[r²SCAN+U] bixbyite Y2O3: bulk modulus = 149 GPa [experiment: bulk modulus = 145 GPa]